Computed values

compound  space group  theory  K_0 [GPa]
PSbSnZn  Cc, no. 9  r2SCAN  59
DyNdTe₂  R3m, no. 160  r2SCAN+rVV10  67
AuCd₂₄Hg₇Te₃₂  P-42m, no. 111  r2SCAN+rVV10  43
Co₃Ir₅  C2/c, no. 15  r2SCAN  295
Li₂Ni₄O₁₃Si₄  P-1, no. 2  r2SCAN+U  132
ErGaPd  Pnma, no. 62  r2SCAN  109
double perovskite Ca₂CoO₆W  -  r2SCAN+U  155
Ge₄La₃Pd₄  Immm, no. 71  r2SCAN  101